Relaxed structures from a DFT study of Ga on Si's site near the interface of SiO2 on the polar faces of GaN

They can include metastable forms and reference structures, such as a clean host or a free molecule. Learned potentials proposed many of the starting structures, and made any amorphous part.

A periodic cell (Ga159H12N150O146Si65, charge -1), relaxed in HSE06:
532
Lattice="11.0371 11.4701 0 -11.9201 11.4701 0 0.483 -0.349 25.1699" pbc="T T T"
N 2.298 8.865 0.434
N -3.022 7.222 0.504
N -9.176 8.864 0.451
N -3.465 18.689 0.523
N -6.891 11.126 0.618
N 4.59 11.127 0.608
N -2.105 4.195 0.701
N 3.221 5.745 0.711
N 0.115 6.491 0.713
N -6.067 8.022 0.698
N 5.409 8.025 0.688
N -2.545 15.671 0.71
N -5.674 16.362 0.75
N 5.802 16.364 0.748
N 2.779 17.219 0.721
N -0.326 17.967 0.727
N 1.005 3.477 0.85
N -0.777 9.577 0.823
N -3.766 10.363 0.846
N -1.215 21.047 0.837
N -1.173 1.2 0.915
N 7.715 10.365 0.855
N -10.034 11.942 0.855
N 1.436 11.941 0.854
N -1.616 12.677 0.912
N -4.731 13.409 0.909
N 6.748 13.408 0.904
N 0.562 14.955 0.856
N -7.814 14.201 0.973
N 3.663 14.208 0.97
Ga -1.229 7.747 1.248
Ga -7.407 9.359 1.23
Ga 4.068 9.361 1.216
Ga -3.47 5.448 1.262
Ga 1.877 7.074 1.257
Ga -4.282 8.558 1.329
Ga 7.192 8.56 1.333
Ga -10.455 10.101 1.327
Ga 1.021 10.1 1.315
Ga 3.27 12.367 1.346
Ga -3.913 16.919 1.278
Ga 1.436 18.546 1.275
Ga -1.671 19.22 1.268
Ga -2.51 2.444 1.442
Ga 2.758 4.006 1.433
Ga -0.361 4.749 1.357
Ga 4.993 6.215 1.369
Ga -5.167 11.596 1.394
Ga 6.311 11.596 1.392
Ga -8.208 12.364 1.365
Ga -2.952 13.919 1.443
Ga 2.316 15.48 1.44
Ga -0.803 16.226 1.371
Ga 4.553 17.684 1.378
Ga 0.557 1.713 1.504
Ga -2.031 10.903 1.489
Ga 9.447 10.901 1.504
Ga 0.114 13.189 1.502
Ga -6.048 14.67 1.533
Ga 5.432 14.669 1.529
N 1.889 7.05 3.237
N -1.24 7.782 3.232
N -7.396 9.324 3.226
N 4.083 9.325 3.21
N -0.344 4.726 3.312
N -3.431 5.504 3.251
N 4.978 6.263 3.304
N -4.299 8.544 3.279
N 7.18 8.544 3.281
N 1.011 10.078 3.272
N -5.179 11.6 3.35
N 6.303 11.598 3.346
N -8.252 12.367 3.339
N 3.228 12.371 3.322
N -0.785 16.206 3.324
N -3.873 16.978 3.264
N 4.535 17.734 3.317
N 1.447 18.525 3.256
N -1.681 19.254 3.253
N 0.57 21.547 3.286
N 0.572 1.682 3.421
N 2.756 3.983 3.363
N -2.074 10.855 3.409
N 9.405 10.851 3.424
N 0.13 13.161 3.418
N -2.981 13.921 3.391
N 8.498 13.914 3.39
N -6.063 14.673 3.444
N 5.418 14.67 3.439
N 2.316 15.459 3.369
Ga 3.211 5.775 3.94
Ga 0.107 6.527 3.888
Ga -2.982 7.266 3.932
Ga -6.074 8.055 3.927
Ga 5.404 8.054 3.92
Ga -9.14 8.823 3.937
Ga 2.339 8.82 3.915
Ga -0.75 9.546 3.931
Ga -0.333 18.004 3.913
Ga -3.427 18.743 3.949
Ga -1.202 1.176 4.027
Ga 0.99 3.48 3.993
Ga -2.116 4.247 3.959
Ga -5.173 5.003 3.983
Ga -3.853 10.323 3.97
Ga 7.622 10.32 3.982
Ga -6.944 11.086 3.966
Ga 4.533 11.088 3.95
Ga -10.019 11.853 3.971
Ga 1.462 11.858 3.954
Ga -1.644 12.649 4.018
Ga -4.741 13.381 4.013
Ga 6.737 13.376 4.014
Ga -7.848 14.158 4.005
Ga 3.632 14.157 4.001
Ga 0.549 14.957 3.997
Ga -2.557 15.722 3.968
Ga -5.618 16.479 3.99
Ga 2.765 17.248 3.955
Ga -1.189 21.018 3.955
N 0.987 3.46 5.921
N -2.125 4.242 5.906
N 3.227 5.755 5.879
N 0.106 6.516 5.852
N -2.988 7.275 5.892
N -6.065 8.049 5.897
N 5.415 8.045 5.881
N -9.139 8.828 5.897
N 2.339 8.823 5.867
N -0.751 9.554 5.876
N -3.856 10.324 5.922
N 7.617 10.317 5.935
N -6.944 11.089 5.926
N 4.534 11.094 5.902
N -10.036 11.849 5.92
N 1.444 11.86 5.901
N -4.759 13.389 5.945
N 6.717 13.384 5.947
N 3.625 14.166 5.947
N 0.546 14.943 5.924
N -2.562 15.721 5.915
N -5.631 16.48 5.935
N 5.85 16.472 5.928
N 2.776 17.234 5.899
N -0.329 17.999 5.882
N -3.433 18.754 5.91
N -1.186 21.027 5.904
N -1.65 12.636 5.96
N 9.83 12.631 5.97
N -7.854 14.162 5.951
Ga -0.346 4.726 6.518
Ga 1.892 7.023 6.465
Ga -1.22 7.788 6.519
Ga 4.109 9.313 6.546
Ga 1 10.082 6.532
Ga -2.074 10.819 6.534
Ga 9.396 10.816 6.549
Ga 3.205 12.362 6.549
Ga 0.138 13.149 6.545
Ga -2.994 13.927 6.535
Ga 8.481 13.92 6.537
Ga -0.785 16.207 6.532
Ga 1.452 18.507 6.51
Ga -1.669 19.264 6.548
Ga 0.581 1.671 6.564
Ga 2.739 3.995 6.555
Ga -3.438 5.507 6.589
Ga 4.968 6.283 6.592
Ga -4.301 8.546 6.566
Ga 7.159 8.544 6.596
Ga -7.377 9.31 6.575
Ga -5.175 11.601 6.567
Ga 6.293 11.596 6.577
Ga -8.28 12.364 6.558
Ga -6.076 14.692 6.558
Ga 5.402 14.685 6.562
Ga 2.301 15.462 6.562
Ga -3.881 16.985 6.598
Ga 4.531 17.74 6.577
Ga 0.56 21.55 6.577
N 1.908 7.004 8.373
N 1.474 18.507 8.436
N 0.591 1.655 8.515
N 2.705 3.998 8.493
N -0.358 4.696 8.454
N -3.462 5.503 8.549
N -1.229 7.79 8.471
N -4.291 8.552 8.528
N -7.361 9.309 8.548
N 4.119 9.313 8.488
N 0.995 10.091 8.487
N -2.054 10.804 8.482
N 9.413 10.798 8.495
N -5.164 11.606 8.521
N 6.296 11.597 8.526
N -8.287 12.365 8.507
N 3.199 12.364 8.492
N 0.141 13.148 8.491
N -3.012 13.926 8.459
N 8.461 13.914 8.459
N -6.09 14.699 8.501
N 5.386 14.693 8.507
N 2.272 15.469 8.502
N -0.792 16.187 8.472
N 4.536 17.735 8.539
N -1.683 19.266 8.501
N 4.969 6.287 8.558
N 7.149 8.545 8.564
N -3.901 16.98 8.554
N 0.559 21.553 8.55
Ga 0.147 6.503 8.967
Ga 2.333 8.772 9.023
Ga -1.666 12.64 8.997
Ga 9.808 12.631 9.007
Ga -0.302 17.991 9.003
Ga -2.123 4.211 9.12
Ga -6.94 11.127 9.122
Ga -4.768 13.421 9.128
Ga 6.703 13.403 9.133
Ga -7.881 14.195 9.065
Ga 3.599 14.179 9.084
Ga -2.563 15.694 9.128
Ga 1.88 20.259 9.14
Ga 0.959 3.447 9.178
Ga 3.194 5.765 9.18
Ga -2.976 7.275 9.189
Ga -6.025 8.018 9.203
Ga -0.73 9.534 9.174
Ga -3.811 10.336 9.159
Ga 7.646 10.33 9.171
Ga 4.518 11.092 9.153
Ga -10.026 11.858 9.224
Ga 1.447 11.868 9.159
Ga 0.522 14.929 9.176
Ga 5.811 16.443 9.25
Ga -5.67 16.462 9.241
Ga 2.762 17.232 9.184
Ga -3.445 18.755 9.217
Ga -1.19 21.009 9.211
Ga 5.389 8.058 9.295
N 0.194 6.482 10.827
N 2.324 8.723 10.883
N -1.704 12.647 10.873
N 9.776 12.637 10.879
N -7.939 14.224 10.95
N -0.238 17.997 10.867
N 3.536 14.199 10.976
N -2.142 4.196 11.056
N 3.202 5.743 11.111
N -3.735 10.364 11.103
N 7.717 10.355 11.111
N -6.945 11.143 11.106
N 4.502 11.113 11.112
N -4.801 13.426 11.073
N 6.673 13.412 11.073
N -2.573 15.679 11.063
N 2.775 17.222 11.108
N 1.924 20.264 11.084
N 0.878 3.409 11.191
N -2.974 7.266 11.164
N -5.998 8.047 11.219
N -0.677 9.475 11.24
N 1.45 11.891 11.168
N 0.444 14.901 11.195
N -5.703 16.423 11.234
N -3.45 18.745 11.196
N 5.368 8.102 11.322
N -9.994 11.867 11.267
N 5.767 16.413 11.26
N -1.141 20.955 11.258
Ga -7.358 9.332 11.462
Ga -0.392 4.821 11.584
Ga -1.128 7.577 11.643
Ga -0.016 13.041 11.65
Ga -3.003 13.886 11.649
Ga 8.465 13.87 11.647
Ga -0.828 16.313 11.599
Ga 0.419 1.557 11.702
Ga 1.864 7.017 11.705
Ga 1.167 10.021 11.726
Ga -1.931 10.899 11.661
Ga 9.513 10.899 11.664
Ga -5.119 11.629 11.689
Ga 6.313 11.609 11.683
Ga -8.18 12.51 11.712
Ga 3.272 12.457 11.706
Ga -6.206 14.598 11.726
Ga -1.602 19.065 11.67
Ga 2.692 3.984 11.792
Ga -3.465 5.442 11.772
Ga 3.892 9.378 11.783
Ga 5.273 14.567 11.76
Ga 2.266 15.447 11.797
Ga -3.914 16.917 11.789
Ga 1.44 18.464 11.779
Ga -4.208 8.617 11.874
Ga 7.196 8.628 11.911
Ga 0.65 21.502 11.92
Ga 4.906 6.261 11.968
Ga 4.468 17.73 11.958
O -0.83 6.049 13.035
O 2.472 9.991 13.076
O -1.283 17.51 13.057
H 1.635 7.147 13.227
O -0.934 11.785 13.158
O 10.591 11.855 13.152
O -7.005 13.552 13.211
H 2.653 3.874 13.319
O 4.526 13.578 13.256
H 2.251 15.376 13.329
H 1.232 18.416 13.295
O -5.251 11.327 13.433
O 6.291 11.385 13.441
O -2.927 13.476 13.412
O 8.588 13.527 13.421
O -3.264 5.338 13.56
O -3.698 16.744 13.574
O -4.055 8.964 13.66
O 7.437 8.995 13.686
O -9.949 9.776 13.656
O 4.948 6.063 13.781
O 4.358 17.895 13.778
Si -1.843 5.606 14.238
Si -2.056 12.404 14.23
Si 9.463 12.453 14.229
Si -2.286 17.042 14.26
Si -4.378 10.378 14.386
Si 7.148 10.427 14.393
O 3.641 8.064 14.717
O -2.953 11.139 14.725
O 8.603 11.157 14.695
Si -6.919 13.905 14.819
Ga 2.692 9.575 14.901
Si 4.635 13.946 14.854
O -5.769 15.055 14.941
O 5.668 15.223 14.88
O -1.295 4.291 14.973
Si -9.083 9.48 14.966
O -7.908 10.604 15.02
O -1.71 15.737 15.001
O 2.701 19.521 14.966
Si 4.119 6.596 15.073
O 3.693 11.036 15.132
Si 3.512 18.134 15.131
O 2.871 5.539 15.305
O -1.82 6.858 15.265
O -8.356 14.433 15.328
O 2.426 16.927 15.317
O -2.27 18.303 15.281
O -0.818 1.725 15.449
O -1.284 13.15 15.435
O 3.166 14.375 15.388
O 1.035 3.561 15.681
O -5.336 10.254 15.699
O 6.253 10.364 15.743
O -6.499 12.657 15.742
O 0.612 14.934 15.681
Si -0.526 3.249 15.93
Si 2.549 4.08 15.912
O 5.273 12.859 15.865
Si -0.956 14.66 15.934
Si 2.117 15.468 15.942
Si -6.704 11.071 15.998
O -4.062 5.875 16.051
O 1.385 9.428 16.104
Si 4.939 11.269 16.075
O -4.44 17.233 16.096
Si -5.047 15.712 16.229
Si 6.398 15.818 16.189
O 1.061 21.038 16.297
Si -2.911 6.969 16.439
O 4.928 6.65 16.528
O -6.657 6.768 16.54
Si -3.337 18.389 16.48
O -3.271 8.536 16.653
O 8.218 8.487 16.724
O -3.913 14.693 16.747
O 7.534 14.804 16.718
O -0.989 9.913 16.92
O -1.426 21.35 16.921
O 5.259 15.923 17.343
Si 0.534 9.569 17.419
O -6.17 15.825 17.395
O -1.06 3.375 17.471
O 2.697 4.154 17.497
Si -2.46 9.651 17.518
O -7.146 10.802 17.529
O -1.47 14.773 17.485
O 2.213 15.602 17.528
Si 0.059 21.068 17.531
Si 9.02 9.634 17.557
O 4.507 10.892 17.591
O -3.374 10.97 17.727
O 8.111 10.955 17.776
Si 5.377 5.864 17.881
O -2.313 6.492 17.864
Si 4.883 17.413 17.867
O -2.705 17.929 17.897
Si -2.586 3.228 18.054
Si -2.99 14.634 18.082
O 0.545 8.186 18.31
O 0.11 19.652 18.338
O 1.037 10.774 18.427
O -10.525 10.802 18.535
O -4.826 6.449 18.702
O 6.699 6.383 18.718
O 8.236 13.309 18.836
Si 2.818 4.882 18.91
O 4.157 5.801 18.934
O -3.245 13.271 18.892
Si 2.353 16.349 18.929
O 3.672 17.297 18.927
O -2.16 9.145 19.03
O -3.051 4.386 19.099
Si -3.287 5.992 19.061
O 9.394 9.184 19.073
Si -6.971 11.292 19.059
Si 4.565 11.342 19.126
Si -3.856 11.788 19.052
Si 7.651 11.825 19.082
O -3.437 15.81 19.113
Si -3.685 17.412 19.084
O 1.538 5.826 19.195
O -5.445 11.782 19.226
O 1.07 17.291 19.224
O -7.89 12.608 19.304
O 3.636 12.655 19.338
O 6.081 11.84 19.366
Si 1.044 7.318 19.579
Si 0.596 18.783 19.619
O 2.951 3.656 19.935
Si 0.823 11.318 19.942
O -7.367 10.033 20.031
O 2.504 15.141 19.971
O 4.109 10.068 20.052
Si -10.658 11.339 20.062
O 2.324 8.066 20.224
O 1.235 12.869 20.187
O 1.678 1.418 20.27
Si -1.992 10.083 20.342
O -0.719 11.069 20.335
Si -8.758 13.575 20.281
Si 2.705 13.579 20.289
O 1.872 19.539 20.255
Si 9.503 10.099 20.409
O -3.265 11.07 20.387
O 8.268 11.126 20.415
O -2.818 6.639 20.457
O 10.787 11.063 20.52
O -3.242 18.07 20.482
O -0.181 7.116 20.653
O -0.627 18.608 20.691
Si 2.914 9.396 20.93
Si -8.542 9.386 20.955
O -9.697 10.508 21.05
O 1.725 10.487 20.993
Si -1.641 7.367 21.297
Si -2.094 18.83 21.329
O -1.883 8.959 21.484
O -2.381 20.413 21.521
O -7.945 13.675 21.672
O 3.464 13.664 21.713
O -6.57 11.521 22.36
O 4.911 11.532 22.353
O -8.207 8.937 22.486
O 3.243 8.953 22.469
O -1.797 6.765 22.824
Si -7.089 12.96 22.817
Si 4.372 12.957 22.823
O -2.233 18.233 22.856
O -5.732 8.969 23.429
O 5.735 8.967 23.412
O 4.938 4.501 23.496
O -0.415 4.595 23.548
O 1.137 7.647 23.512
O 4.496 15.984 23.496
O 0.708 19.121 23.523
O -1.691 2.237 23.621
O -3.113 4.415 23.634
O 2.34 5.05 23.557
O -5.882 13.726 23.587
O -2.137 13.718 23.625
O 5.577 13.731 23.588
O -3.549 15.901 23.644
O -0.849 16.068 23.56
O 1.898 16.525 23.568
O 1.118 1.181 23.746
O -4.492 6.581 23.658
O 6.983 6.574 23.659
O 0.678 12.666 23.747
O 4.281 6.925 23.805
O 8.318 8.641 23.842
O -3.143 8.652 23.815
Si 2.292 8.711 23.776
Ga -5.877 10.707 23.798
O -1.573 10.672 23.842
Ga 5.602 10.707 23.785
O 9.907 10.655 23.847
O -4.135 11.235 23.824
O 7.347 11.227 23.823
O 3.839 18.402 23.82
Si 1.87 20.175 23.792
Ga 0.772 5.898 23.922
Si -2.937 7.069 23.931
O -9.816 10.203 23.88
O 1.634 10.205 23.873
Ga 0.333 17.375 23.938
Si -1.686 3.774 24.048
O -8.229 12.523 23.955
O 3.257 12.494 23.974
Ga -5.31 15.488 23.97
Ga 6.164 15.487 23.967
Si -3.385 18.527 23.953
Ga -0.626 0.896 24.111
Si 3.786 5.396 24.085
Si -5.732 7.567 24.099
Si 5.743 7.568 24.089
Ga -1.068 12.38 24.11
Si -2.124 15.254 24.057
Si 3.344 16.871 24.096
Si -3.036 10.18 24.25
Si 8.442 10.172 24.26
Si 1.863 11.75 24.267
Si -9.604 11.752 24.267
H 1.498 3.068 24.999
H -0.347 9.351 24.979
H 1.054 14.551 25.005
H -0.789 20.82 24.993
H -4.279 13.025 25.055
H 7.203 13.024 25.05
H -7.247 13.866 25.13
H 4.233 13.881 25.126
